Within rev-vdW-DF2//r²SCAN+rVV10, the reaction O-[C3H9Si]* + Ru(EtCp)(dmpd) → O-Ru(EtCp)* + [C3H9Si]dmpd (Ru(EtCp)(dmpd) = (2,4-dimethylpentadienyl)(ethylcyclopentadienyl)ruthenium) at a full inhibitor layer of (dimethylamino)trimethylsilane (bound by SiMe3(NMe2) + H* → SiC3H9* + C2H7N; 2.8 per nm²), less one molecule per cell, on amorphous SiO2 with 4.1 OH per nm² (1.45 nm² cell) (remark: not checked against measurements; a higher saddle may lie on the way; from a constrained structure, not a true saddle; one patch of a glass that a learned potential made; the slab has a lower form) is found to have a transition-state energy referenced to the reactants at infinite separation of 2.17 eV and a transition-state energy relative to the adsorbed state of 2.87 eV.
The reaction [CH3S]* + MoO2Cl2 → Cl* + [CH3S]MoO2Cl at a full inhibitor layer of methanethiol (bound by MeSH → CH3S* + ½ H2; 7.8 per nm²) on clean Mo(110) (surface cell area 1.54 nm²) was studied in r²SCAN+rVV10 (remark: not checked against measurements; an unconfirmed saddle), where its transition-state energy referenced to the reactants at infinite separation equals 0.74 eV.